Simulation summary

Crystal, Space group, Theory, Remark, Result
Ba₂Ag₂TeSF₂, "P4mm, no. 99", r2SCAN, -, m*_DOS (electrons) 0.37 m0; effective density of states in the conduction band at 300 K 5.7e+18 per cm³; CB1–CB2 separation 0.88 eV; hole effective mass 0.81 m0; hole DOS effective mass 3.1 m0; effective DOS N_v (T = 300 K) 1.4e+20 per cm³
YSn₂Bi, "P4/mmm, no. 123", r²SCAN+rVV10, -, lightness (L*) 87; color coordinate a* 0.00; colour coordinate b* 1; metric chroma C*_ab 1
Cu3Co4ZrO12, Immm, r²SCAN+U, -, worst-axis ρ_0λ 703 ×10⁻¹⁶ Ω m²; transport spin polarization P_t 58 %
CaYPd₄Al₂, "P6̄m2, no. 187", r2SCAN, "metallic, and in good metals electrons carry most of the heat", carrier thermal conductivity at 300 K according to the Wiedemann–Franz law 51 W/m·K; ratio of bulk modulus to shear modulus 2.48; speed of sound (longitudinal) 4.40 km s⁻¹; transverse wave speed c_T 2.25 km s⁻¹; mean sound velocity v_m 2.52 km s⁻¹; Debye temperature T_D 281 K; minimum lattice thermal conductivity 0.69 W/m·K
BaNi4In6, I-42m, r2SCAN, -, worst-axis ρ_0λ 65.2 ×10⁻¹⁶ Ω m²
TlCdFeCl₅, "C2/c, no. 15", HSE06, -, calculated band gap 3.65 eV
TlLaO, "P4/nmm, no. 129", r2SCAN, -, real part of the dielectric function at 633 nm 0.34; imaginary dielectric function ε_2(633 nm) 17
Ca₃PI₃, "I4₁32, no. 214", r²SCAN+rVV10, -, EFG V_zz (I) 8.95 ×10²¹ V/m²; asymmetry parameter η of the I EFG tensor 0.47; modulus of the iodine nuclear quadrupole coupling e²Qq/h 149 MHz; maximum iodine nuclear quadrupole resonance (NQR) frequency 43.0 MHz
NiPd12Cu3, P4/mmm, r²SCAN+SOC, -, Ni orbital moment for magnetization along the c axis 0.079 Bohr magnetons; orbital magnetic moment of nickel with spins along the a axis 0.098 Bohr magnetons
Pb3(AsO4)Br3, R3m, r²SCAN+rVV10 shifted to the HSE06 gap, -, static refractive index n(0) 2.01; electronic part of the relative permittivity (ε_el) 4.05; optical constant n at 589 nm 2.08; long-wavelength birefringence 0.102; 589 nm birefringence 0.123; Abbe number 20
Ta₄GaSi, "I422, no. 97", r2SCAN, -, shear modulus μ 132 GPa; Young's modulus 329 GPa; Poisson ratio (ν) 0.25; mass density 13.9 g cm⁻³; bulk modulus −V(∂P/∂V) 217 GPa; universal anisotropy index A^U 0.24
BaTiTe₃, "C222₁, no. 20", HSE06, -, calculated band gap 0.00 eV
Y₃NTe₃, "P2₁/c, no. 14", r²SCAN+rVV10, -, distance to the convex hull 0.0 meV per atom; energy of cohesion 5.41 eV/atom; mass density 5.60 g cm⁻³; formation enthalpy with spin-orbit coupling -1.783 eV/atom
Rb₂Na₃InO₄, "Pnnm, no. 58", HSE06, -, calculated minimum vertical gap between the valence and conduction bands 3.49 eV; calculated band gap including spin-orbit coupling 3.49 eV
Ti₃AuN, "Cmcm, no. 63", r2SCAN, -, ⟨V_Bader⟩(Ti) 10.7 Å³; ⟨V_Bader⟩(Au) 26.6 Å³; ⟨V_Bader⟩(N) 11.8 Å³
BaRh₃Ge₂, "Imma, no. 74", r2SCAN, -, density of states at the Fermi level 0.31 per eV per atom
Pb₃Ge₅Br₁₆, "Cm, no. 8", r²SCAN+rVV10, -, shortest Ge–Br distance 2.59 Å; shortest Pb–Br distance 2.91 Å
Ca₂Ti₆O₁₁N₂, "Cm, no. 8", HSE06, -, calculated band gap 3.37 eV
Ni₄Ir₂Pt₃, "C2/m, no. 12", r2SCAN, -, average volume per atom 13.3 Å³/atom
YCuTe₂, "P2/m, no. 10", r²SCAN+rVV10, -, mean net atomic charge of Y from Bader analysis 1.82 e; mean net atomic charge of Cu from Bader analysis 0.20 e; mean net atomic charge of Te from Bader analysis -1.01 e
LiPuBr₃, "P2₁/m, no. 11", r²SCAN+U, -, saturation magnetic polarisation J_s 0.43 T
La4RuPt, C2/c, r2SCAN, -, mean net atomic charge of La from Bader analysis 1.10 e; mean net atomic charge of Ru from Bader analysis -2.13 e; mean net atomic charge of Pt from Bader analysis -2.27 e
Cs₃Ca₂Br₄Cl₃, "Immm, no. 71", r²SCAN+rVV10, -, "m_h* along b 3.5 m0; m_h* (∥ a) 9.8 m0; m*_h,∥c 10 m0"
Hf6RhGa2, P-62m, r2SCAN, -, formation energy per atom -0.50 eV/atom